DFT results

Fm-3m Au(111) on I-42d CuPN2(110)
functional: r²SCAN+rVV10
remark: this method failed a lab check: work of separation
work of separation: 1.40 J m⁻²

CsPbCl3(100)/NiO(100) interface
functional: r²SCAN+rVV10
work of separation: 0.652 J m⁻²
closest atomic contact across the interface: 2.67 Å
interface dipole (ID): -0.546 eV

AlTa gate on a-SiO2
functional: DFT-r2SCAN
remark: a learned potential made the glass
metal gate effective work function: 4.00 eV
vacuum work function of the electrode cleaved from the insulator: 4.24 eV
W_sep (unrelaxed): 0.945 J m⁻²

Au(100)/LaOCl(001) interface, fit 2
functional: r²SCAN+rVV10
remark: this method failed a lab check: work of separation
work of separation: 0.430 J m⁻²

LiCl(100)/GaP(110) interface, fit 2
functional: r²SCAN+rVV10
work of separation: 0.203 J m⁻²
closest atomic contact across the interface: 2.42 Å
interface dipole (ID): -0.826 eV

Ibam Na3AgO2(110) on C2/m Ga2O3(100)
functional: r²SCAN+rVV10 with HSE06 band edges
valence-band edge of the film above that of the substrate: 2.51 eV
conduction-band edge of the film above that of the substrate: 0.640 eV

CsC9 in P6/mmm, no. 191
functional: DFT-r2SCAN
computed electronic band gap: 0.00 eV

AlPtNi3Ti in I4/mmm, no. 139
functional: DFT-r2SCAN
shear modulus: 105 GPa
modulus of elasticity: 270 GPa